Within r2SCAN, Sc4AlInN6 (Pm) is found to have an atomic volume of 11 Å³ per atom.
cubic CsO4Cl (+3.6% biaxial strain in (111), no Poisson relaxation) was studied in HSE06@PBE, where its computed VBM–CBM gap equals 7.0 eV.